Simulation summary

Formula	Symmetry	System	Method	Remark	Formation energy [eV]
intermetallic Zr2CoAl8	P4/mmm	neutral vacancy on the Al sublattice (site 2 of 3), 33-atom cell, from the pure elements	r2SCAN	-	1.56
intermetallic ZrTiMoIr	F-43m	neutral antisite Ti on the Ir sublattice, 32-atom cell, from the pure elements	r2SCAN	-	1.91
niobium tungsten molybdenum carbide (NbW3Mo2C3)	P3m1	neutral vacancy on the Mo sublattice (site 1 of 2), 36-atom cell, from the pure elements	r2SCAN	-	3.71
intermetallic PdAu7Ag4	P-1	neutral antisite Pd on the Ag sublattice (next to 3 Ag, 8 Au and 1 Pd), 24-atom cell, from the pure elements	WC	doubtful: it includes the strain energy of another functional's geometry	-0.02
Ga4Al4N7P	Cm	neutral Ga vacancy (site 2 of 4), 32-atom cell, from the pure elements	TM	doubtful: it includes the strain energy of another functional's geometry	5.49
CsAuSe2S	C2/c	neutral vacancy on the Se sublattice, 30-atom cell, from the pure elements	SCAN+rVV10	doubtful: it includes the strain energy of another functional's geometry	0.51
PdSnS	Pca21	neutral Sn-on-Pd antisite, 24-atom cell, from the pure elements	HSE06	doubtful: it includes the strain energy of another functional's geometry	2.16
intermetallic WMo2Ru5	Fmm2	neutral antisite Ru on the W sublattice, 32-atom cell, from the pure elements	MACE-MPA-0 (machine-learned potential)	-	0.12
Sn2Si3C2Ge3	C2	neutral vacancy on the Si sublattice (site 1 of 2), 30-atom cell, from the pure elements	r2SCAN	-	1.82
intermetallic Ru3CuAl6	Amm2	neutral vacancy on the Al sublattice (site 3 of 6), 30-atom cell, from the pure elements	PBEsol	-	2.34
cobalt platinum telluride (Co2PtTe4)	Fd-3m	neutral vacancy on the Pt sublattice, 28-atom cell, from the pure elements	PBEsol	-	0.58
InAl7PAs7	Cm	neutral Al vacancy (site 1 of 5), 32-atom cell, from the pure elements	SCAN	doubtful: it includes the strain energy of another functional's geometry	4.31
intermetallic HfCoAl5	P4/mmm	neutral antisite Hf on the Al sublattice (12-fold site), 28-atom cell, from the pure elements	PET-OMat-S (machine-learned potential)	-	0.83
barium platinum palladium bromide (Ba4PtPdBr2)	P2/m	neutral vacancy on the Ba sublattice (next to 3 Br, 1 Pd and 2 Pt), 32-atom cell, from the pure elements	HSE06	doubtful: it includes the strain energy of another functional's geometry	2.10
magnesium lanthanum nickel silicide (MgLaNi2Si2)	P-3m1	neutral antisite Mg on the La sublattice, 24-atom cell, from the pure elements	PBEsol	-	2.37
intermetallic Zr4CoPd	P4/mcc	neutral antisite Co on the Pd sublattice, 24-atom cell, from the pure elements	r2SCAN	-	1.24
PtPbAsO6	P312	neutral interstitial Cu, 27-atom cell, from the pure elements	SevenNet-l3i5 (machine-learned potential)	-	-0.08
lithium magnesium iron oxide (LiMgFeO3)	C2	neutral vacancy on the Mg sublattice, 36-atom cell, from the pure elements	r2SCAN	doubtful	6.02
intermetallic Ca2Ga2Al5	P4/mmm	neutral antisite Ga on the Al sublattice (10-fold site), 36-atom cell, from the pure elements	HSE06	doubtful: it includes the strain energy of another functional's geometry	-0.09
Ti3Ni3Ge2Si	P-62m	neutral Si-on-Ge antisite, 27-atom cell, from the pure elements	PBEsol	-	-0.42
intermetallic La5Tl3	C2/c	neutral Tl self-interstitial, 32-atom cell, Tl-rich	HSE06	doubtful: it includes the strain energy of another functional's geometry	1.40
In3Ga5P6As2	R3m	neutral vacancy on the In sublattice (site 2 of 3), 48-atom cell, from the pure elements	MS-PBEl	doubtful: it includes the strain energy of another functional's geometry	3.37
Ti2CuAl	Pmmm	neutral Cu vacancy, 32-atom cell, from the pure elements	r2SCAN	-	2.01
MnAt2	C2/m	neutral vacancy on the At sublattice, 36-atom cell, Mn-rich	rVV10	-	1.80